Zr₂NbRu₃Si₃ (space group Amm2) | PET-OMAD-S (machine-learned potential) | V/N 15.2 Å³/atom
SnSiO₄ (space group Cmmm), (010) biaxial strain, ε = -1.5% | GGA-PBEsol | cell parameter a 6.181 angstrom | b lattice parameter 6.460 angstrom | lattice constant c 2.912 angstrom | volumetric mass density 6.020 g/cc | mean nearest-neighbour (NN) spacing 1.816 angstrom | shortest Sn nearest-neighbour distance 1.991 angstrom
anatase titanium(IV) oxide (space group I4₁/amd), under 9 GPa | r²SCAN | computed direct gap E_g,dir 2.948 eV; vs measured: TiO2 (anatase, I41/amd) at ambient pressure: smallest direct gap = 3.5 eV
ZrHfGeN (space group R3m), under uniaxial strain of -3% in the [0001] direction | GGA-PBEsol | mean transverse normal strain 1.192 %
TiSi4C5 (space group R3m) | SevenNet-l3i5 (machine-learned potential) | formation energy -0.20 eV per atom
Bi₂Te₂Se, isolated sheet, +1% in-plane biaxial strain | GGA-PBE | effective mass of electrons 0.10 m₀
CsNaNb2O6 (space group P4/mmm) | MACE-MPA-0 (machine-learned potential) | bulk modulus 161 GPa
delta′-Ti2N (space group I41/amd) | GGA-PBE | density of states within about 0.2 eV of the Fermi energy 0.413 states/eV per atom
WMo₃Te₈ (space group Pmm2), under uniaxial strain of +2% in the [001] direction | rev-vdW-DF2 (remark: doubtful) | effective mass of electrons 0.51 m₀
pyrite-type platinum diphosphide (space group Pa3̄) | PET-MAD-S 1.6 (machine-learned potential) | formation energy -0.79 eV per atom
In2GaP3 (space group Imm2) | MACE-MPA-0 (machine-learned potential) | V/N 24.7 Å³/atom
GaAl₄P₄As (space group R3m), under 8 GPa | HSE06+D3(BJ) | computed band-gap energy 1.91 eV
C2GeSi (space group C2/m) | GGA-PBE | volumetric mass density 4.553 g/cc | mean nearest-neighbour (NN) spacing 1.791 angstrom | cell parameter a 9.341 angstrom | b lattice parameter 2.790 angstrom | lattice constant c 7.005 angstrom | ∠(a, c) of the conventional cell 94.65 deg
wurtzite cadmium(II) selenide, under uniaxial strain of +2% in the [0001] direction | rev-vdW-DF2 | total energy per atom referenced to zero strain 1.982 meV per atom | uniaxial normal stress (compression negative) 1.118 GPa
Heusler VFe₂Si | DFT-LDA | magnetic moment per atom 0.19 Bohr magnetons per atom
V₂STe₂ (space group P3m1) | optB86b-vdW | density of states within about 0.4 eV of the Fermi energy 0.732 states/eV per atom | max. atomic spin moment m_s 1.206 μB
TiTaW₂Mo₄ (space group P4/mmm), (001) biaxial strain, ε = +1.5% | PET-OMAD-S (machine-learned potential) | total energy per atom referenced to zero strain 8.409 meV per atom | mean in-plane stress σ_∥ (positive = tensile) 5.709 GPa
ZrSiS (zirconium silicon sulfide) (space group P4/nmm), (001) biaxial strain, ε = -1% | MACE-MPA-0 (machine-learned potential) | lowest optical phonon frequency at Γ (imaginary shown as negative) 143.2 cm^-1
Mo₃IrO₈ (space group R3̄), (0001) biaxial strain, ε = -2.4% | r²SCAN | density of states within about 0.4 eV of the Fermi energy 0.219 states/eV per atom | spin polarisation in the vicinity of the Fermi level 80.84 % | max. atomic spin moment m_s 1.039 μB
wurtzite indium monophosphide | DFT-LDA | Voigt–Reuss–Hill shear modulus 33.39 GPa | E_VRH 86.52 GPa | elastic constant C11 118.7 GPa | elastic constant C12 51.83 GPa | elastic constant C13 39.03 GPa; vs measured: InP (F-43m): shear modulus = 33 GPa, Young's modulus = 95 GPa (polycrystal)
Na₆PBi (space group R3̄m), (0001) biaxial strain, ε = +3.6% | GGA-PBEsol | total energy per atom referenced to zero strain 9.668 meV per atom | mean in-plane stress σ_∥ (positive = tensile) 1.858 GPa
W₄Se₅Te₃ (space group P3m1) | DFT-LDA | directionally averaged hole effective mass (harmonic mean) 0.988 m₀
Zr3Si3N8 (space group P31c) | MS2 | directionally averaged hole effective mass (harmonic mean) 1.132 m₀
In₅GaTe₄Se₂, isolated sheet, +1% in-plane biaxial strain | PET-MAD-S 1.6 (machine-learned potential) | total energy per atom referenced to zero strain 1.418 meV per atom | average in-plane stress σ_2D (+ tensile, − compressive) 0.590 N/m